rev-vdW-DF2 predicts that the reaction O2* → 2 O* on Si-terminated MnP-type RhSi(011) (axes b < a < c) (remark: it probably has a faster way to split) has a O-O distance in the transition state (breaking bond) of 1.63 Å, a magnitude of the transition state's imaginary frequency (rigid slab) of 332 cm-1, a net Bader charge on the adsorbate in the transition state of -1.69 e and a zero-point correction to the forward barrier of -0.02 eV. rev-vdW-DF2 gives the surface reaction O₂(ad) → 2 O(ad) on Ru(0001) with coadsorbed cyclopentadienyl at 1.9 nm⁻² (periodic surface cell of 1.59 square nanometres) (remark: the saddle is mainly another motion than the bond's breaking) a O-O distance in the transition state (breaking bond) of 1.45 Å, a magnitude of the transition state's imaginary frequency (rigid slab) of 81 cm-1, a net Bader charge on the adsorbate in the transition state of -0.91 e and a zero-point correction to the forward barrier of -0.01 eV.